We ran r2SCAN+rVV10 on a Ga substitutional on Zn in HgS2Zn in I-42d (1 out of 8) and found that its substitution energy is 0.95 eV.
When a 2D sheet of GeSb2Te4 in Pbam (layer count 2) is calculated with TASK, the electron affinity is 3.43 eV.